Calculated properties

SnWO$_{4}$ (space group P-1); DFT-HSE06; calculated direct band gap: 3.44 eV; calculated fundamental gap including spin–orbit effects: 3.29 eV; vs experiment: SnWO4 (β, cubic, P213): band gap 2.6 eV
WSb2O8 (space group Pc); DFT-HSE06; calculated direct band gap: 2.88 eV